crystal; symmetry; functional; remark; mixing enthalpy with respect to R-3c WO3 and R-3c SO3 [meV atom⁻¹]
rhombohedral WSO6; R-3, No. 148; PET-MAD-S 1.6 (machine-learned potential); doubtful: the cell and its end members may not have kept one structure; -82.95